Simulation summary

MS0 predicts that NbRh [Pmma] has a D(E) averaged from about 0.4 eV below to about 0.4 eV above E_F of 0.851 states/eV per atom.
DFT-r2SCAN gives a neutral Sn vacancy in SnSi4C [Imm2] (30-atom cell) a D(E) averaged from about 0.4 eV below to about 0.4 eV above E_F of 0.183 states/eV per atom.